First-principles data

P in place of W at the WSi₂(110) (tetragonal) / TiN(111) (Ti-terminated) coincidence interface, substituting at the W site of greatest compression, areal density one solute per 0.71 nm², 4:9 cell matching, rotation angle 0.2°, TiN in-plane strains of 1.2% and 0.4% by r2SCAN (remark: not checked against measurements; an idealized interface, with no sites tried inside the TiN) => segregation energy relative to a substitutional site in bulk WSi₂ (negative = favorable segregation) -0.52 eV
Ti substitutional for W at the C11b WSi₂ (211) twin boundary, solute concentration at the boundary of 1 atom/0.85 nm² by PBEsol (remark: not checked against measurements) => segregation energy at the most stable site, relative to a substitutional site in bulk WSi₂ (negative = favorable segregation) -0.38 eV
B substituting for Si at the coincidence interface of tetragonal WSi2(110) with Si-terminated 3C-SiC(111), solute coverage 1 atom per 0.71 nm², 4:9 coincidence cell, 0.2° rotation, SiC strained -1.7% and -2.5% by PBEsol (remark: not checked against measurements; an idealized interface, with no sites tried inside the SiC) => segregation energy at the most stable site, relative to a substitutional site in bulk WSi₂ (negative = favorable segregation) 0.24 eV
Sb substituting for Si at the coincidence interface of tetragonal WSi2(110) with Ta-terminated WC-type TaN(0001), substituting for Si 1.0 Å from the interface plane, one solute atom per 0.71 nm², matched at 4:9 surface cells, rotated by 0.2°, TaN strained by 3.1% and 2.3% by r2SCAN (remark: not checked against measurements; an idealized interface, with no sites tried inside the TaN) => segregation energy relative to a substitutional site in bulk WSi₂ (negative = favorable segregation) -0.58 eV